Computed values

1. Si7C [#6]: GFN1-xTB (tight binding) DOS near EF (about ±0.4 eV) 0.116 states/eV per atom
2. In5PAs4 [#139], (110) face, 11.2 Å film: PBEsol surface energy γ 0.37 J/m^2
3. RuNiSi [P3m1], Pt substituting for Ru (next to 5 Ni, 3 Ru and 6 Si), 8.33% Pt: HISS DOS near EF (about ±0.4 eV) 0.346 states/eV per atom
4. TeAsCl [#186], 2D slab, 2 layers: mBEEF me* 0.23 m_e
5. TiBiAl2O6 [#146], Ru replacing Ti, 1 in 4: r²SCAN electron spin polarization in an energy window around EF 53.40 %, total spin magnetic moment of the cell 2 μB, largest local magnetic moment (spin contribution) 0.539 μB
6. IrAl6Si2 [#189], (10-10) face, 5.8 Å film: HSE06 DOS near EF (about ±0.2 eV) 0.224 states/eV per atom
7. VNi5 [#12], (110) face, 12.5 Å film: LDA (remark: doubtful: it includes the strain energy of another functional's geometry) surface energy γ 3.51 J/m^2
8. Mo2WNi3P3 [#38]: r²SCAN volume per atom 12.1 Å^3/atom
9. InGa2P3 [#5]: PBEsol E_f -0.33 eV atom⁻¹
10. RbMgAgTe2 [I-4m2]: PBEsol lowest optical-branch frequency at the BZ center (negative for an imaginary mode) 47.28 cm^-1
11. LaYP2 [R-3m], neutral Y vacancy, 28-atom cell: SG4 DOS near EF (about ±0.4 eV) 0.462 states/eV per atom
12. Mg3Hf2 [#166], (11-20) face, 7.9 Å film: LDA (remark: doubtful: it includes the strain energy of another functional's geometry) surface energy γ 1.49 J/m^2